{"formula": "Al at the symmetric [1-210] tilt grain boundary with (10-12) boundary plane in hcp Ru", "case": "one solute per 0.69 nm² of boundary area", "xc": "PBEsol", "remark": "the same calculation in r2SCAN missed its lab check", "ΔE_seg for the most stable segregation site, bulk Ru substitutional reference (negative = attractive) [eV]": -0.61}